Simulation summary

Within rev-vdW-DF2, AlH3(N(CH3)3) adsorbed on Rh(111) precovered with 1.3 hfac per nm² (1.57 nm² cell, hfac: hexafluoroacetylacetonate) (remark: this method missed its lab check on clean surfaces; it may split as it lands) is found to have an adsorption energy (negative if bound) of -4.63 eV. Within HSE06 at r2SCAN's lattice, S substituting for N paired with C substituting for N in wurtzite AlN (charge +1, Cs symmetry, local vibrational mode: the only one, in a phonon gap) (remark: its lab check passed, but had no case like this) is found to have a harmonic wavenumber of 591 cm-1. Within r2SCAN, an In-site vacancy paired with Se substituting for P in zinc-blende InP (lowest-energy configuration for each charge state) is found to have an isotropic principal value of the elastic dipole (positive if it expands the crystal) (charge -2, Fermi level at the valence band top) of -6.7 eV. subsurface O interstitial in Ru(10-11) (10 O adatoms per cell (15.1 nm⁻²), the most weakly bound one moved to its preferred subsurface site no deeper than 2.15 Å while the rest remain adsorbed) was studied in RPBE on rescaled rev-vdW-DF2 geometries (remark: the same calculation in rev-vdW-DF2 missed its lab check on pure metals), where its energy relative to O on the surface equals 1.21 eV. A Ga atom (bonded to 5 O; 3.42 Å from the defect) at an O vacancy (charge +2; the missing O was bonded to 3 Ga; nearest metals Ga at 1.5 Å, Ga at 2.0 Å, Ga at 2.8 Å, Ga at 3.0 Å and Ga at 3.4 Å) in amorphous ternary oxide containing gallium and zinc in a mole ratio of 5 to 1 was studied in r2SCAN (remark: not checked against measurements; a learned potential made the glass; without the cell's charged background, about 0.2 eV higher per unit of positive charge; with the core hole its sign may differ), where its initial-state Ga 1s binding-energy shift (relative to its element's mean in the defect-free film) equals 0.17 eV and its initial-state Ga 1s binding-energy shift (relative to the same atom without the defect) equals 0.14 eV. an excess K atom in non-crystalline TaB2 (initially placed in the largest voids and relaxed, averaged over sites) was studied in PBEsol on r2SCAN geometries (remark: not checked against measurements; a learned potential made the glass), where its solution energy (against bulk K) equals 4.90 eV. the reaction SiF4* → SiF3* + F* on Si-terminated NbSi2(10-12) precovered with 5.2 Cl per nm² (1.53 nm² cell) was studied in r2SCAN+rVV10//rev-vdW-DF2 (remark: the same calculation in rev-vdW-DF2 missed its lab check on clean surfaces' barriers), where its activation barrier from the adsorbed reactant equals 1.16 eV, its reverse activation barrier from the separately adsorbed products equals 1.33 eV, its energy of the transition state relative to the gas-phase reactant equals 0.85 eV and its energy of the transition state less that on the clean surface, both relative to the gas equals 0.44 eV. Within r2SCAN molecular dynamics, a recoiling N atom in BN (space group F-43m) (4-fold coordinated by B, 184 atoms in the cell, 0 K, knock-on direction ≈3° from [111] and 68° from an outward bond vector, B atom 4.7 Å ahead and 0.2 Å off that line) (remark: not checked against measurements; from the kinematics of one head-on collision with a free atom) is found to have a minimum H ion energy to give the threshold recoil (for any lasting damage) of 124 eV, a minimum He ion energy to give the threshold recoil (for any lasting damage) of 45.0 eV, a minimum B ion energy to give the threshold recoil (for any lasting damage) of 31.6 eV, a minimum F ion energy to give the threshold recoil (for any lasting damage) of 31.8 eV, a minimum Ar ion energy to give the threshold recoil (for any lasting damage) of 40.5 eV and a minimum As ion energy to give the threshold recoil (for any lasting damage) of 58.6 eV. Within HSE06, Au on Ga's site in zinc-blende GaAs (space group F-43m) (charge 0, spin 1, about C3v symmetry, nucleus: Ga with 4 As at 2.43 to 2.45 Å, 4.12 Å from the atom with the most spin, mean of 3 alike) (remark: the ground state is unsure; sensitive to the k-mesh; rough, as it's sensitive to the k-mesh; the isotropic part lacks core polarization) is found to have a principal ⁶⁹Ga hyperfine value (smallest in size) of -18.1 MHz, a principal ⁶⁹Ga hyperfine value (middle in size) of -18.1 MHz and a principal ⁶⁹Ga hyperfine value (largest in size) of -19.1 MHz. An O atom (bonded to 2 In and 2 Zn; 3.17 Å from the defect) at interstitial H (charge +1; as a hydroxyl; nearest metals In at 2.6 Å, In at 2.6 Å, In at 2.8 Å, Zn at 2.9 Å and Zn at 3.1 Å) in amorphous ternary oxide containing indium and zinc in a mole ratio of 1 to 1 was studied in r2SCAN (remark: such values missed their lab check; a learned potential made the glass), where its quadrupole coupling C_Q of ¹⁷O equals -2.75 MHz and its field-gradient asymmetry η equals 0.85. Within PBE0-D3(BJ)//ωB97X-D3(BJ), the gas-phase dissociative ionization e⁻ + BMe2(Me-amd) → BMe(Me-amd) + CH3⁺ + 2 e⁻ (Me-amd: N,N'-dimethylacetamidinato) (remark: not checked against measurements) is found to have a thermochemical threshold energy at 0 K of 13.31 eV. Within r2SCAN on r2SCAN+rVV10 geometries, a C atom (in C11H18OTi; bonded to 3 C and Ti; one of 5 alike) of the adsorbed product of the step O-H* + O-Ti(C5Me5)(OMe)2* → (O)2Ti(C5Me5)(OMe)* + MeOH (earlier: Ti(C5Me5)(OMe)3 binds at O-H and loses OMe as MeOH) on hydroxylated (001) surface of anatase TiO2 with 4.7 terminal OH groups per nm² (0.78 nm⁻² coverage) (remark: the real surface's full reconstruction is left out; the product may have lower forms) is found to have a Bader charge of C (ground state) of -0.14 e, a Bader charge of C (with the core hole, counting its charge) of -1.22 e, an adsorbate's gain of Bader electrons with the core hole (which overstates the charge transfer) of 0.19 and a range of the initial-state C 1s shifts over the like atoms (highest less lowest) of 0.08 eV. Within harmonic transition-state theory on optB88-vdW//rev-vdW-DF2, CH3OH* dissociation to CH3O* + H* on CO/Mo(321) with 9.0 CO species/nm² (cell cross-section 1.11 nm^2) (remark: the same calculation in rev-vdW-DF2 missed its lab check on clean surfaces' barriers; the layer has a lower arrangement that the search missed; the layer rearranges into a higher form than its reference, and a lower one may exist; the search may have missed a lower arrangement of the layer) is found to have a log10 of the forward rate constant in s⁻¹ (200 °C) of 6.2, a log10 of the forward rate constant in s⁻¹ (300 °C) of 7.5 and a log10 of the forward rate constant in s⁻¹ (400 °C) of 8.4. bromine transfer to the surface (TiBr4* → TiBr3* + Br*) on Si-terminated C54-TiSi2(111) with an initial H adatom density of 17.6 nm⁻² (cell cross-section 1.36 nm^2) was studied in optB88-vdW//rev-vdW-DF2 (remark: the same calculation in rev-vdW-DF2 missed its lab check on clean surfaces' barriers; the layer has a lower arrangement that the search missed; the surface itself rearranges; the search may have missed a lower arrangement of the layer; may include a further rebuilding of the surface; it binds differently on the clean surface), where its energy of the transition state less that on the clean surface, both relative to the gas equals 0.97 eV. The reaction Ta-O + H2S → Ta-SH + H-O of one molecule with one Ta-O bond in vitreous Ta2O5 (for one 1.84 Å Ta–O bond chosen for its low-energy transition state, attacked Ta coordinated by 6 O, leaving O by 2 Ta, Ta–O–Ta angle 141°) was studied in r2SCAN+rVV10 (remark: a learned potential made the glass; the attacked bond doesn't fully break), where its calculated gap of the cell at Γ (in the product) equals 2.67 eV. the gas-phase dissociative ionization e⁻ + In(NH2)(NHtBu)2 → In(NHtBu)2⁺ + NH2 + 2 e⁻ was studied in PBE0-D3(BJ)//ωB97X-D3(BJ) (remark: not checked against measurements), where its thermochemical threshold energy at 0 K equals 8.81 eV. RuH2(PF3)4(a) → RuH2(PF3)3(a) + PF3(a) on Al-terminated RuAl(100) with 1.9 adsorbed CH3CH(CH2)CH3 per nm² (cell cross-section 1.61 nm^2) was studied in r2SCAN+rVV10//rev-vdW-DF2 (remark: the same calculation in rev-vdW-DF2 missed its lab check on clean surfaces' barriers; the clean surface's value is doubtful; further bonds break past the saddle), where its energy of the transition state less that on the clean surface, both relative to the gas equals 0.18 eV. Within r2SCAN+rVV10, hexagonal wurtzite Zn0.67Mg0.33O with 8.33% anion-site S doping (0 GPa, Zn32Mg16O44S4 quasirandom supercell, single configuration) is found to have an effective coordination number of O of 4.0 and a mean bond length of O of 1.976 Å. the reaction SiH3Cl* → SiH2Cl* + H* on Si-terminated PtSi(011) (axes b < a < c) precovered with 4.4 PF3 per nm² (cell cross-section 1.58 nm^2) was studied in rev-vdW-DF2 (remark: the layer has a lower arrangement that the search missed; counts from the reactant's rearranged layer; the search may have missed a lower arrangement of the layer), where its Si-H distance in the transition state (breaking bond) equals 1.63 Å, its magnitude of the transition state's imaginary frequency (rigid slab) equals 102 cm-1, its net Bader charge on the adsorbate in the transition state equals -0.08 e and its zero-point correction to the forward barrier equals -0.04 eV. The band of the rock of CH2 bonded to two C (mixed with the rock of CH3 bonded to C; one mode per cell) at the reacting site after the step N-H* + Ru(EtCp)(dmpd) → N-Ru(EtCp)* + Hdmpd (dmpd = 2,4-dimethylpentadienyl) on (0001) face of beta-Si3N4 carrying 6.0 NH2 sites and 6.0 NH sites per nm² (supercell cross-section 1.5 nm²) was studied in PBEsol (remark: not checked against measurements; the product may have lower forms; rough, from few k-points), where its infrared intensity (per cell, summed over both in-plane directions) equals 9.0 km/mol. Within HSE06, an O dangling bond, one Si back-bond, near the SiO2/Si(111) interface (4.2 Å into the a-SiO2 from interface 1) (remark: one site in one model; one charge is only metastable; the defect moves or rebonds away from this site; a nearby site is lower; a lower state of another sort isn't counted; its rebonding leaves an atom further out short of a bond; this method missed its lab check; includes rebonding) is found to have a mass-weighted displacement ΔQ between the charge states (0/-1) of 8.2 amu^½ Å. Within PW6B95-D3(BJ)//ωB97X-D3(BJ), the pre-reaction complex of the gas-phase protolysis TiH2F2 + H2 → TiH3F + HF (singlet state) (remark: not checked against measurements) is found to have an enthalpy at 298 K relative to the separated reactants of -0.6 kJ/mol. Within HISS, substitutional Sc in C (space group Fd-3m) (overall spin moment 0 μB when the defect charge is +1, 1 μB when it is 0) (remark: the spin is unsure; may be a broken-symmetry spin state; from an extrapolated curve; such barriers missed their lab check, and real ones can be far lower) is found to have a classical capture barrier from the configuration-coordinate curves (hole capture at charge 0) of 2.02 eV. Within rev-vdW-DF2//r2SCAN+rVV10, the reaction O-H* + O-Ta(NMe2)4* → (O)2Ta(NMe2)3* + HNMe2 (later ligand exchange; following O-H* + Ta(NMe2)5 → O-Ta(NMe2)4* + HNMe2; the grafted Ta is bonded to one O of the surface) on Si(100)-2×1 saturated with coadsorbed OH and H (one pair per dimer, all OH on one side of the row) (slab area 1.18 nm² per cell) (remark: r2SCAN+rVV10 missed its lab check on barriers; may be largely strain) is found to have an activation barrier of 0.35 eV, a reverse barrier (from the adsorbed products) of 0.82 eV and an overall barrier (largest rise from any state to a later one, desorption included) of 0.47 eV. An O atom (bonded to 4 In at 2.07 to 2.32 Å) in amorphous In-Ga oxide (In:Ga = 2:1) (defect-free, quenched sample 4) was studied in LAK on r2SCAN geometries (remark: such values missed their lab check; a learned potential made the glass), where its quadrupole coupling C_Q of ¹⁷O equals -2.38 MHz. Mg at the Σ5 (210)[001] symmetric tilt grain boundary in fcc Al (dopant on Al site, 2.8 dopant atoms/nm²) was studied in LAK + Landauer transport (remark: the same calculation in r2SCAN missed its lab check on pure metals' clean boundaries; may not be converged), where its specific resistance added to the clean boundary's equals 0.123 fΩ m², its specific resistance equals 0.572 fΩ m², its mean electron reflection probability equals 44.2 % and its Landauer conductance per area equals 0.7722 ×10¹⁵ S/m². A loss peak (mostly the O-H stretch of OH bonded to two Ir) in the infrared difference spectrum (after less before, reacting groups only, field normal to the surface, 20 cm-1 line width) of the step OH* → O* + H* (earlier: OH is adsorbed alone) on Ir(111) with no preadsorbed species (supercell cross-section 1.0 nm²) was studied in r2SCAN+rVV10 (remark: such values missed their lab check in r2SCAN+rVV10; the product may have lower forms), where its harmonic wavenumber equals 3641 cm-1. the reaction MoO(OH)Br2* → MoO2Br2* + H* on Mo/Si-terminated tetragonal MoSi2(110) was studied in rev-vdW-DF2 (remark: this method missed its lab check), where its activation barrier from the adsorbed reactant equals 0.84 eV. An O atom (bonded to 3 Ga at 1.86 to 1.93 Å) in amorphous ternary oxide containing indium and gallium in a mole ratio of 1 to 5 (pristine structure from quench run 6) was studied in LAK on r2SCAN geometries (remark: such values missed their lab check; a learned potential made the glass), where its quadrupole coupling C_Q of ¹⁷O equals 5.30 MHz. Within r2SCAN, interstitial H paired with Si substituting for Ga in wurtzite GaN (space group P63mc) (overall spin moment 1 μB when the defect charge is +1, 0 μB when it is 0) (remark: one charge is never the lowest (negative U); the pair isn't bound at some charges; this method missed its lab check) is found to have a transition level above valence band (+1/0) of 0.79 eV and a transition level below conduction band (+1/0) of 1.57 eV. Within HSE06-D3(BJ)//r2SCAN+rVV10, the etch step (*Ge)2(*GeH)Ge(SH) + HF(g) + HF(g) → (*Ge)(*GeH)GeF(SH) + *GeH + HF(g) (HF breaking the Ge-Ge back bond, with a second HF as the proton's relay) on (2×1)-reconstructed Ge(100) with SH/H-capped dimers (one of each per dimer), every SH on the same side of the row (site Ge, bonds at the start: S 2.26 Å, Ge 2.45 Å, Ge 2.46 Å, Ge 2.50 Å, 1.28 nm² cell) (remark: not checked against measurements; a better way to the gas may need less) is found to have a desorption energy of the gaseous product of 0.43 eV. Within rev-vdW-DF2 on r2SCAN+rVV10 geometries, a single Se atom on freestanding graphene with a pore formed by removing one C₆ ring and replacing the 6 edge atoms with O (at the top of the permeation barrier) is found to have a net spin moment of 2 μB.